Ru(acac)3 adsorbate on a clean Cu(111) slab, coverage 0.67 × 10¹⁴ cm⁻², molecular state by r²SCAN+rVV10 (remark: this method missed its lab check) → adsorption energy (negative if bound) -1.22 eV